{"formula": "bare Ru(0001)", "case": "reaction MoCl5 → MoCl4* + Cl* at a full inhibitor layer of butylphosphonic acid (bound by BuPO3H2 → PC4H10O3* + ½ H2; 5.7 per nm²), 1.57 nm² cell, gas at 10 Pa", "xc": "transition-state theory on rev-vdW-DF2//r2SCAN+rVV10", "remark": "not checked against measurements; each molecule is taken to wait as the bound ion; from a constrained structure, not a true saddle; the adsorbed precursor is ionized, so this holds only at about one per cell; the final products' energy is unknown; the inhibitors move aside, over an unknown barrier; the reference layer relaxed to a lower form; with estimated vibrations", "lg(r_net / s⁻¹) per site, competing pathways excluded, T = 250 °C": -46.2, "lg(r_net / s⁻¹) per site, competing pathways excluded, T = 400 °C": -35.4, "lg(r_net / s⁻¹) per site, competing pathways excluded, T = 550 °C": -29.2}
{"formula": "amorphous SiO2 with 4.1 OH per nm²", "case": "reaction O-H* + RuO4 → O-RuO3(OH)* at a full inhibitor layer of pivalic acid (bound by tBuCOOH + OH* → C5H9O2* + H2O; 2.8 per nm²), 1.45 nm² cell, gas at 10 Pa", "xc": "transition-state theory on optB88-vdW//r2SCAN+rVV10", "remark": "not checked against measurements; one patch of a glass that a learned potential made; the product can fall back, so it assumes a further step that takes 1 s; the slab has a lower form; with estimated vibrations", "lg(r_net / s⁻¹) per site, competing pathways excluded, T = 150 °C": -19.4, "lg(r_net / s⁻¹) per site, competing pathways excluded, T = 250 °C": -18.0, "lg(r_net / s⁻¹) per site, competing pathways excluded, T = 350 °C": -17.0}
{"formula": "clean molybdenum (110) surface", "case": "reaction Mo(NtBu)2(NMe2)2 → Mo(NtBu)2(NMe2)* + NMe2* (Mo(NtBu)2(NMe2)2 = bis(tert-butylimido)bis(dimethylamido)molybdenum) at a full inhibitor layer of butanal (bound by butanal → C4H7O* + ½ H2; 5.9 per nm²), cell footprint 1.54 nm², gas pressure set to 10 Pa", "xc": "transition-state theory on r2SCAN+rVV10", "remark": "not checked against measurements; a structure isn't fully relaxed; from a constrained structure, not a true saddle; the final products' energy is unknown; with estimated vibrations", "lg(r_net / s⁻¹) per site, competing pathways excluded, T = 150 °C": -62.6, "lg(r_net / s⁻¹) per site, competing pathways excluded, T = 250 °C": -52.0, "lg(r_net / s⁻¹) per site, competing pathways excluded, T = 350 °C": -44.8}
{"formula": "amorphous WO3 with 4.1 OH/nm² (model of the native oxide on W)", "case": "reaction O-H* + HfCp2Me2 → O-Hf(C5H5)2Me* + CH4 (HfCp2Me2 = bis(cyclopentadienyl)dimethylhafnium), cell footprint 1.46 nm², gas pressure set to 10 Pa", "xc": "transition-state theory on rev-vdW-DF2//r2SCAN+rVV10", "remark": "this method missed its lab check on sticking probabilities; a lower path may exist; one patch of a glass that a learned potential made", "lg(r_net / s⁻¹) per site, competing pathways excluded, T = 150 °C": 4.1, "lg(r_net / s⁻¹) per site, competing pathways excluded, T = 250 °C": 4.0, "lg(r_net / s⁻¹) per site, competing pathways excluded, T = 350 °C": 3.5, "lg(r_net / s⁻¹) per site, competing pathways excluded, T = 450 °C": 2.8}
{"formula": "AlN(0001), with NH2 on three in four of the top Al atoms and NH3 on the rest", "case": "reaction N-H* + Hf(OiPr)4 → N-Hf(OiPr)3* + iPrOH (Hf(OiPr)4 = tetraisopropoxohafnium), 1.00 nm² cell, gas at 10 Pa", "xc": "transition-state theory on HSE06-D3(BJ)//r2SCAN+rVV10", "remark": "r2SCAN+rVV10 missed its lab check on sticking probabilities; a lower path may exist; crowded by its periodic images; the polar slab has an unscreened field", "lg(r_net / s⁻¹) per site, competing pathways excluded, T = 150 °C": -0.5, "lg(r_net / s⁻¹) per site, competing pathways excluded, T = 250 °C": -1.4, "lg(r_net / s⁻¹) per site, competing pathways excluded, T = 350 °C": -2.1, "lg(r_net / s⁻¹) per site, competing pathways excluded, T = 450 °C": -2.6}
{"formula": "clean tungsten (110) surface", "case": "reaction Hf(MeCp)2Me(OMe) → Hf(MeCp)2(OMe)* + Me* (Hf(MeCp)2Me(OMe) = methoxo(methyl)bis(methylcyclopentadienyl)hafnium) at a full inhibitor layer of acetic acid (bound by AcOH → C2H3O2* + ½ H2; 7.4 per nm²), less one molecule per cell,, cell footprint 1.48 nm², gas pressure set to 10 Pa", "xc": "transition-state theory on optB88-vdW//r2SCAN+rVV10", "remark": "not checked against measurements; from a constrained structure, not a true saddle; the final products' energy is unknown; the inhibitors move aside, over an unknown barrier; with estimated vibrations", "lg(r_net / s⁻¹) per site, competing pathways excluded, T = 150 °C": -45.5, "lg(r_net / s⁻¹) per site, competing pathways excluded, T = 250 °C": -37.8, "lg(r_net / s⁻¹) per site, competing pathways excluded, T = 350 °C": -32.5}
{"formula": "non-crystalline Si3N4 with 4.3 surface NH2 and 4.3 surface NH per square nanometer", "case": "reaction N-H* + Hf(OiPr)4 → N-Hf(OiPr)3* + iPrOH (Hf(OiPr)4 = tetraisopropoxohafnium) at a full inhibitor layer of acetylacetone (enol) (bound by Hacac + NH2* → C5H7O2* + NH3; 3.4 per nm²), less one molecule per cell,, cell footprint 1.16 nm², gas pressure set to 10 Pa", "xc": "transition-state theory on rev-vdW-DF2//r2SCAN+rVV10", "remark": "not checked against measurements; crowded by its periodic images; from a constrained structure, not a true saddle; its edge-sharing tetrahedra may be unusually reactive; one patch of a glass that a learned potential made; the slab has a lower form; with estimated vibrations", "lg(r_net / s⁻¹) per site, competing pathways excluded, T = 150 °C": -28.0, "lg(r_net / s⁻¹) per site, competing pathways excluded, T = 250 °C": -23.9, "lg(r_net / s⁻¹) per site, competing pathways excluded, T = 350 °C": -21.0}
{"formula": "amorphous Al2O3 surface with an OH density of 7.2 nm⁻²", "case": "reaction O-[C3H9Si]* + Mo(MeCp)(CO)2(NO) → O-Mo(CO)2(NO)* + [C3H9Si]MeCp (Mo(MeCp)(CO)2(NO) = dicarbonyl(methylcyclopentadienyl)(nitrosyl)molybdenum) at a full inhibitor layer of (dimethylamino)trimethylsilane (bound by SiMe3(NMe2) + H* → SiC3H9* + C2H7N; 2.7 per nm²), cell footprint 1.11 nm², gas pressure set to 10 Pa", "xc": "transition-state theory on HSE06-D3(BJ)//r2SCAN+rVV10", "remark": "not checked against measurements; one patch of a glass that a learned potential made; the slab has a lower form; with estimated vibrations", "lg(r_net / s⁻¹) per site, competing pathways excluded, T = 150 °C": -33.8, "lg(r_net / s⁻¹) per site, competing pathways excluded, T = 250 °C": -27.9, "lg(r_net / s⁻¹) per site, competing pathways excluded, T = 350 °C": -23.8}
{"formula": "amorphous HfO2 surface with an OH density of 6.7 nm⁻²", "case": "reaction BuPO3H2 → PC4H10O3* + H* (BuPO3H2 = butylphosphonic acid), cell footprint 1.19 nm², gas pressure set to 10 Pa", "xc": "transition-state theory on r2SCAN+rVV10", "remark": "this method missed its lab check on sticking probabilities; no saddle was found; one patch of a glass that a learned potential made; the product can fall back, so it assumes a further step that takes 1 s", "lg(r_net / s⁻¹) per site, competing pathways excluded, T = 150 °C": 4.3, "lg(r_net / s⁻¹) per site, competing pathways excluded, T = 250 °C": 4.3, "lg(r_net / s⁻¹) per site, competing pathways excluded, T = 350 °C": 1.7, "lg(r_net / s⁻¹) per site, competing pathways excluded, T = 450 °C": -1.0}
{"formula": "Cu2O(100) with 5.6 bridging OH/nm² (model of native copper oxide)", "case": "reaction O-H* + Ti(NMe2)4 → O-Ti(NMe2)3* + HNMe2 (Ti(NMe2)4 = tetrakis(dimethylamido)titanium), cell footprint 1.43 nm², gas pressure set to 10 Pa", "xc": "transition-state theory on rev-vdW-DF2//r2SCAN+rVV10", "remark": "this method missed its lab check on sticking probabilities", "lg(r_net / s⁻¹) per site, competing pathways excluded, T = 150 °C": 3.5, "lg(r_net / s⁻¹) per site, competing pathways excluded, T = 250 °C": 2.0, "lg(r_net / s⁻¹) per site, competing pathways excluded, T = 350 °C": 1.0, "lg(r_net / s⁻¹) per site, competing pathways excluded, T = 450 °C": 0.3}
{"formula": "pristine (100) surface of TiN", "case": "reaction MoOCl4 → MoOCl3* + Cl* at a full inhibitor layer of ethanol (bound by EtOH → C2H5O* + ½ H2; 6.7 per nm²), cell footprint 1.78 nm², gas pressure set to 10 Pa", "xc": "transition-state theory on rev-vdW-DF2//r2SCAN+rVV10", "remark": "not checked against measurements; a product has no bond to the surface, and might desorb; each molecule is taken to wait as the bound ion; the adsorbed precursor is ionized, so this holds only at about one per cell; the product can fall back, so it assumes a further step that takes 1 s; with estimated vibrations", "lg(r_net / s⁻¹) per site, competing pathways excluded, T = 250 °C": -4.7, "lg(r_net / s⁻¹) per site, competing pathways excluded, T = 400 °C": -6.8, "lg(r_net / s⁻¹) per site, competing pathways excluded, T = 550 °C": -8.1}
{"formula": "a-TiO2 (4.1 OH/nm²) after the reaction O-H* + Ru(tmm)(CO)3 → O-Ru(CO)3(tmm·H)*", "case": "reaction Ru(CO)3(tmm·H)* + H2 → RuH(CO)3(tmm·H)* + H* (with that H on an atom that held the fragment, and then RuC7H8O3 leaves to the gas), cell footprint 1.46 nm², gas pressure set to 10 Pa", "xc": "transition-state theory on optB88-vdW//r2SCAN+rVV10", "remark": "not checked against measurements; a lower path may exist; an upper limit; one patch of a glass that a learned potential made", "lg(r_net / s⁻¹) per site, competing pathways excluded, T = 150 °C": -10.4, "lg(r_net / s⁻¹) per site, competing pathways excluded, T = 250 °C": -7.7, "lg(r_net / s⁻¹) per site, competing pathways excluded, T = 350 °C": -6.0, "lg(r_net / s⁻¹) per site, competing pathways excluded, T = 450 °C": -4.7}
{"formula": "w-CoO(0001) with a bridging OH density of 5.7 × 10¹⁴ cm⁻² (Co native oxide model)", "case": "reaction RuCp2 → Ru(C5H5)* + C5H5* (RuCp2 = bis(cyclopentadienyl)ruthenium), cell footprint 1.40 nm², gas pressure set to 10 Pa", "xc": "transition-state theory on optB88-vdW//r2SCAN+rVV10", "remark": "r2SCAN+rVV10 missed its lab check on sticking probabilities; a lower path may exist; the product can fall back, so it assumes a further step that takes 1 s; the saddle covers only part of the step; this method nearly closes the oxide's gap; with estimated vibrations", "lg(r_net / s⁻¹) per site, competing pathways excluded, T = 150 °C": -17.9, "lg(r_net / s⁻¹) per site, competing pathways excluded, T = 250 °C": -17.0, "lg(r_net / s⁻¹) per site, competing pathways excluded, T = 350 °C": -16.4, "lg(r_net / s⁻¹) per site, competing pathways excluded, T = 450 °C": -15.9}
{"formula": "2×1 reconstruction of the Si0.5Ge0.5 (100) surface terminated with one chlorine per dimerized atom", "case": "reaction Cl* + SiHCl3 → H* + SiCl4, cell footprint 1.22 nm², gas pressure set to 10 Pa", "xc": "transition-state theory on ωB97M-V//r2SCAN+rVV10", "remark": "r2SCAN+rVV10 missed its lab check on sticking probabilities; one random arrangement of the alloy", "lg(r_net / s⁻¹) per site, competing pathways excluded, T = 150 °C": -20.0, "lg(r_net / s⁻¹) per site, competing pathways excluded, T = 250 °C": -16.3, "lg(r_net / s⁻¹) per site, competing pathways excluded, T = 350 °C": -13.7, "lg(r_net / s⁻¹) per site, competing pathways excluded, T = 450 °C": -11.8}
{"formula": "hydroxylated m-ZrO2(-111), bridging OH coverage 4.5 nm⁻²", "case": "reaction C6H11O* + H* → C6H12O at a full inhibitor layer of 3-hexyne (bound by hexyne + H* → C6H11*; 3.0 per nm²), supercell area of 1.33 nm²", "xc": "transition-state theory on ωB97M-V//r2SCAN+rVV10", "remark": "r2SCAN+rVV10 missed its lab check on layers' densities and losses; the loss may only thin the layer", "lg(r_net / s⁻¹) per site, competing pathways excluded, T = 150 °C": -10.4, "lg(r_net / s⁻¹) per site, competing pathways excluded, T = 250 °C": -4.8, "lg(r_net / s⁻¹) per site, competing pathways excluded, T = 350 °C": -0.9, "lg(r_net / s⁻¹) per site, competing pathways excluded, T = 450 °C": 1.8}
{"formula": "amorphous Ta2O5 with 4.7 OH per nm²", "case": "reaction [C2H5O]* + HfCl4 → Cl* + [C2H5O]HfCl3 at a full inhibitor layer of ethanol (bound by EtOH + OH* → C2H5O* + H2O; 4.7 per nm²), less one molecule per cell,, 1.27 nm² cell, gas at 10 Pa", "xc": "transition-state theory on r2SCAN+rVV10", "remark": "not checked against measurements; an upper limit; one patch of a glass that a learned potential made; the slab has a lower form; with estimated vibrations", "lg(r_net / s⁻¹) per site, competing pathways excluded, T = 150 °C": 4.1, "lg(r_net / s⁻¹) per site, competing pathways excluded, T = 250 °C": 4.1, "lg(r_net / s⁻¹) per site, competing pathways excluded, T = 350 °C": 4.0}
{"formula": "clean copper (111) surface", "case": "reaction [C4H9O3P]H* + Hf(MeCp)2Me(OMe) → [C4H9O3P]Hf(MeCp)2(OMe)* + CH4 (Hf(MeCp)2Me(OMe) = methoxo(methyl)bis(methylcyclopentadienyl)hafnium) at a full inhibitor layer of butylphosphonic acid (bound by BuPO3H2 → PC4H10O3* + ½ H2; 5.4 per nm²), cell footprint 1.48 nm², gas pressure set to 10 Pa", "xc": "transition-state theory on r2SCAN+rVV10", "remark": "not checked against measurements; from a constrained structure, not a true saddle; the final products' energy is unknown; with estimated vibrations", "lg(r_net / s⁻¹) per site, competing pathways excluded, T = 150 °C": -55.8, "lg(r_net / s⁻¹) per site, competing pathways excluded, T = 250 °C": -45.6, "lg(r_net / s⁻¹) per site, competing pathways excluded, T = 350 °C": -38.6}
{"formula": "clean iridium (111) surface", "case": "reaction aniline → NHPh* + H* (by N-H scission), cell footprint 1.02 nm², gas pressure set to 10 Pa", "xc": "transition-state theory on rev-vdW-DF2//r2SCAN+rVV10", "remark": "this method missed its lab check on sticking probabilities; assumes that the H is carried off", "lg(r_net / s⁻¹) per site, competing pathways excluded, T = 150 °C": 3.7, "lg(r_net / s⁻¹) per site, competing pathways excluded, T = 250 °C": 4.4, "lg(r_net / s⁻¹) per site, competing pathways excluded, T = 350 °C": 4.3, "lg(r_net / s⁻¹) per site, competing pathways excluded, T = 450 °C": 4.3}